Calculated properties

At the PBEsol level, the (100) surface of Ca2MoO5 (C2) (8.6 Å film) shows a surface energy σ of 0.98 J m-2.

At the vdW-DF2 level, the (010) surface plane of orthorhombic ZrPdSn (Pnma, no. 62) (thickness t = 9.0 Å) (remark: doubtful: it includes the strain energy of another functional's geometry) shows a surface energy σ of 0.87 J m-2.

At the HSE06 level, the (10-10) surface of Sc2S (P63/mmc) (11.9 Å film) (remark: doubtful: it includes the strain energy of another functional's geometry) shows a surface energy σ of 1.27 J m-2.

According to AM05, the (100) surface plane of tetragonal YFeSi (P4/nmm, no. 129) (thickness t = 6.0 Å) (remark: doubtful: it includes the strain energy of another functional's geometry) has a surface energy σ of 1.97 J m-2.

According to vdW-DF-cx, the (100) surface plane of orthorhombic NbSi2C3 (Imm2, no. 44) (thickness t = 9.4 Å) (remark: doubtful: it includes the strain energy of another functional's geometry) has a surface energy σ of 2.22 J m-2.

At the MS0 level, the (001) surface plane of monoclinic MgRuO4 (P21/c, no. 14) (thickness t = 10.0 Å) (remark: doubtful: it includes the strain energy of another functional's geometry) shows a surface energy σ of 1.07 J m-2.

At the r²SCAN level, the (11-20) surface plane of rhombohedral Sr2NiGe (R3m, no. 160) (thickness t = 6.3 Å) shows a surface energy σ of 0.72 J m-2.

According to r²SCAN, the (100) surface plane of tetragonal Sr2RuCuO6 (I4/m, no. 87) (thickness t = 10.5 Å) (remark: doubtful) has a surface energy σ of 0.96 J m-2.

According to HSE03, the (010) surface plane of monoclinic Ta3TiC3Si (Cm, no. 8) (thickness t = 7.6 Å) (remark: doubtful: it includes the strain energy of another functional's geometry) has a surface energy σ of 3.35 J m-2.

According to PBEsol, the (110) surface plane of tetragonal ScTiCo2 (P4/mmm, no. 123) (thickness t = 6.3 Å) has a surface energy σ of 1.94 J m-2.

At the LDA level, the (0001) surface plane of hexagonal Ir3Rh (P63/mmc, no. 194) (thickness t = 11.0 Å) (remark: doubtful: it includes the strain energy of another functional's geometry) shows a surface energy σ of 3.25 J m-2.

At the PBEsol level, the (010) surface plane of orthorhombic Zr3Pt3ZnAl2 (Amm2, no. 38) (thickness t = 18.3 Å) shows a surface energy σ of 2.22 J m-2.

At the PBEsol level, the (100) surface of Ni2CuAl (I4/mmm) (7.4 Å film) shows a surface energy σ of 2.32 J m-2.

According to PBEsol, the (10-10) surface of Ti3Cu4Si2 (P-62m) (5.2 Å film) has a surface energy σ of 2.53 J m-2.

At the LDA level, the (11-20) surface plane of hexagonal Ti4NiGaN2 (P-6m2, no. 187) (thickness t = 4.4 Å) (remark: doubtful: it includes the strain energy of another functional's geometry) shows a surface energy σ of 2.48 J m-2.

At the WC level, the (11-20) surface plane of trigonal BaSrPd2P2 (P-3m1, no. 164) (thickness t = 8.3 Å) (remark: doubtful: it includes the strain energy of another functional's geometry) shows a surface energy σ of 1.09 J m-2.

According to LDA, the (11-20) surface plane of rhombohedral InAl2BAs4 (R3m, no. 160) (thickness t = 3.9 Å) (remark: doubtful: it includes the strain energy of another functional's geometry) has a surface energy σ of 0.51 J m-2.

At the PET-OMat-S (machine-learned potential) level, the (100) surface plane of monoclinic Hg5S3Se2 (C2, no. 5) (thickness t = 4.7 Å) shows a surface energy σ of 0.17 J m-2.

According to r²SCAN, the (101) surface plane of tetragonal Ti3CoZn2 (P4/mmm, no. 123) (thickness t = 11.5 Å) (remark: doubtful: the reference from which the result counts may be unsound) has a surface energy σ of 1.61 J m-2.

At the PET-OMat-S (machine-learned potential) level, the (110) surface plane of tetragonal PrCrO4 (I41/amd, no. 141) (thickness t = 10.2 Å) shows a surface energy σ of 0.61 J m-2.

At the r²SCAN level, the (001) surface plane of monoclinic Ba2NbN3 (C2/c, no. 15) (thickness t = 6.6 Å) shows a surface energy σ of 0.73 J m-2.

At the optB88-vdW level, the (010) surface plane of orthorhombic Y7Pt2Se2 (Imm2, no. 44) (thickness t = 22.6 Å) (remark: doubtful: it includes the strain energy of another functional's geometry) shows a surface energy σ of 1.56 J m-2.

According to PET-OMat-S (machine-learned potential), the (010) surface plane of monoclinic Cs2Li3I5 (C2/m, no. 12) (thickness t = 4.7 Å) has a surface energy σ of 0.08 J m-2.

According to PET-OMat-S (machine-learned potential), the (11-20) surface plane of trigonal GaAlNP (P3m1, no. 156) (thickness t = 7.0 Å) has a surface energy σ of 0.39 J m-2.